{"compound": "Hf6N5", "space_group": "C2/m", "system": "neutral interstitial Hf (Hf_i), 33 atoms/cell", "method": "r2SCAN meta-GGA", "largest host-atom relaxation distance [angstrom]": 0.487}
{"compound": "Ga8Te3SeS4", "space_group": "P1", "system": "neutral interstitial Se (Se_i), 32 atoms/cell", "method": "rVV10", "remark": "doubtful: the result may have an error that comes from the set-up or the analysis", "largest host-atom relaxation distance [angstrom]": 0.639}
{"compound": "Ba2SrReO6", "space_group": "C2/m", "system": "neutral O interstitial, 30-atom cell", "method": "r2SCAN meta-GGA", "largest host-atom relaxation distance [angstrom]": 0.843}
{"compound": "Cs3IrF6", "space_group": "C2/m", "system": "neutral O interstitial (O_i), 30 atoms/cell", "method": "r2SCAN meta-GGA", "largest host-atom relaxation distance [angstrom]": 2.452}
{"compound": "Pd13Cu3", "space_group": "Amm2", "system": "neutral C interstitial (C_i), 32 atoms/cell", "method": "r2SCAN meta-GGA", "largest host-atom relaxation distance [angstrom]": 0.071}
{"compound": "cubic perovskite MgTlF3", "system": "neutral interstitial Tl (Tl_i), 40 atoms/cell", "method": "r2SCAN meta-GGA", "largest host-atom relaxation distance [angstrom]": 0.646}
{"compound": "Mo2N3", "space_group": "Cm", "system": "neutral C interstitial, 30-atom cell", "method": "r2SCAN meta-GGA", "largest host-atom relaxation distance [angstrom]": 0.596}
{"compound": "CuIn4AlO8", "space_group": "F-43m", "system": "neutral H interstitial (H_i), 28 atoms/cell", "method": "r2SCAN meta-GGA", "largest host-atom relaxation distance [angstrom]": 0.704}
{"compound": "Mg3LaRh8", "space_group": "Cm", "system": "neutral Mg on the Rh site (Mg_Rh) (site 2 of 4), 36 atoms/cell", "method": "r2SCAN meta-GGA", "largest host-atom relaxation distance [angstrom]": 0.096}
{"compound": "RbNaPtAs2", "space_group": "C2/c", "system": "neutral Li interstitial, 30-atom cell", "method": "r2SCAN meta-GGA", "largest host-atom relaxation distance [angstrom]": 0.854}
{"compound": "RbScHgBr6", "space_group": "P312", "system": "neutral Br vacancy (V_Br), 27 atoms/cell", "method": "r2SCAN meta-GGA", "largest host-atom relaxation distance [angstrom]": 1.566}
{"compound": "Hg2Zn2S3Se", "space_group": "Cm", "system": "neutral S interstitial, 32-atom cell", "method": "HSE06 hybrid DFT", "largest host-atom relaxation distance [angstrom]": 1.091}
{"compound": "ordered Sn0.4Si0.6", "space_group": "Cm", "system": "neutral Sn vacancy (V_Sn) (site 1 of 4), 30 atoms/cell", "method": "r2SCAN meta-GGA", "largest host-atom relaxation distance [angstrom]": 2.503}
{"compound": "Hf2FeSi2", "space_group": "C2/m", "system": "neutral He interstitial (He_i), 30 atoms/cell", "method": "r2SCAN meta-GGA", "largest host-atom relaxation distance [angstrom]": 0.131}
{"compound": "SrGe2O5", "space_group": "P-1", "system": "neutral H interstitial (H_i), 48 atoms/cell", "method": "r2SCAN meta-GGA", "largest host-atom relaxation distance [angstrom]": 0.159}
{"compound": "PdAg5Sn2", "space_group": "P3m1", "system": "neutral interstitial Sn (Sn_i), 32 atoms/cell", "method": "GGA-PBEsol", "remark": "doubtful: the cell, or its vacuum, may be too small for this result", "largest host-atom relaxation distance [angstrom]": 1.522}
{"compound": "Ti4MoSi3", "space_group": "Cmmm", "system": "neutral O interstitial (O_i), 32 atoms/cell", "method": "r2SCAN meta-GGA", "largest host-atom relaxation distance [angstrom]": 0.286}
{"compound": "K2VFCl4", "space_group": "P4/mmm", "system": "neutral vanadium vacancy (Vac_V), 32 atoms/cell", "method": "r2SCAN meta-GGA", "largest host-atom relaxation distance [angstrom]": 0.474}
{"compound": "RuGaF6", "space_group": "R-3", "system": "neutral Li interstitial, 32-atom cell", "method": "r2SCAN meta-GGA", "largest host-atom relaxation distance [angstrom]": 0.108}
{"compound": "MoAl12", "space_group": "Im-3", "system": "neutral interstitial Al (Al_i), 52 atoms/cell", "method": "r2SCAN meta-GGA", "largest host-atom relaxation distance [angstrom]": 0.446}
{"compound": "NaRa2O6At", "space_group": "Fm-3m", "system": "neutral Cu interstitial (Cu_i), 30 atoms/cell", "method": "r2SCAN meta-GGA", "largest host-atom relaxation distance [angstrom]": 0.428}
{"compound": "ordered PbSe0.75Te0.25", "space_group": "Cmmm", "system": "neutral interstitial Pb (Pb_i), 32 atoms/cell", "method": "r2SCAN meta-GGA", "largest host-atom relaxation distance [angstrom]": 1.393}
{"compound": "Nb4SiC2", "space_group": "Cmcm", "system": "neutral Nb vacancy (V_Nb) (16-fold site), 42 atoms/cell", "method": "r2SCAN meta-GGA", "largest host-atom relaxation distance [angstrom]": 0.265}
{"compound": "Zr8C3N4", "space_group": "C2/m", "system": "neutral N interstitial, 30-atom cell", "method": "r2SCAN meta-GGA", "largest host-atom relaxation distance [angstrom]": 0.082}
{"compound": "GeSi8C3", "space_group": "Pmm2", "system": "neutral Si vacancy (V_Si) (site 1 of 5), 24 atoms/cell", "method": "r2SCAN meta-GGA", "largest host-atom relaxation distance [angstrom]": 0.393}
{"compound": "ScCu6O8", "space_group": "Fm-3m", "system": "neutral interstitial Cu (Cu_i), 60 atoms/cell", "method": "r2SCAN meta-GGA", "largest host-atom relaxation distance [angstrom]": 0.050}
{"compound": "Sr2Zn2Sb2O", "space_group": "P6_3/mmc", "system": "neutral Sr on the Zn site (Sr_Zn), 42 atoms/cell", "method": "r2SCAN meta-GGA", "largest host-atom relaxation distance [angstrom]": 0.324}
{"compound": "KSrRhH6", "space_group": "F-43m", "system": "neutral H interstitial, 36-atom cell", "method": "r2SCAN meta-GGA", "largest host-atom relaxation distance [angstrom]": 0.336}
{"compound": "Na2NiVF7", "space_group": "Imma", "system": "neutral F vacancy (Vac_F) (next to 1 V), 44 atoms/cell", "method": "r2SCAN meta-GGA", "remark": "not the ground state", "largest host-atom relaxation distance [angstrom]": 0.397}
{"compound": "ScAsSe", "space_group": "I4/mmm", "system": "neutral C interstitial (C_i), 30 atoms/cell", "method": "r2SCAN meta-GGA", "largest host-atom relaxation distance [angstrom]": 0.300}
{"compound": "Ti9VSi6", "space_group": "P312", "system": "neutral interstitial vanadium, 32 atoms/cell", "method": "r2SCAN meta-GGA", "largest host-atom relaxation distance [angstrom]": 1.544}
{"compound": "Mg2ZnO3", "space_group": "Ama2", "system": "neutral interstitial Mg (Mg_i), 24 atoms/cell", "method": "r2SCAN meta-GGA", "largest host-atom relaxation distance [angstrom]": 3.063}